A Zn atom (neighbours O at 1.87, 1.99, 2.00 and 2.02 Å; H at 1.84 Å; nearest metal Zn at 2.82 Å; 1.84 Å from the defect) at an O vacancy holding two H (charge +1; as two H on metals; the missing O was bonded to 2 In, 1 Ga and 1 Zn; nearest metals Ga at 2.1 Å, In at 2.2 Å, Zn at 2.3 Å, In at 2.5 Å and Zn at 3.2 Å) in a-InGaZnO<sub>4</sub> was studied in LAK on r2SCAN geometries (remark: a learned potential made the glass; the structure isn't a minimum in HSE06; this form is never the stable one in HSE06), where its s-projected atomic spin population (PAW sphere) equals -0.013 electrons, its on-site p spin magnetisation within the PAW radius equals -0.007 electrons and its atomic d spin population ρ<sub>d</sub> within the PAW radius equals 0.090 electrons.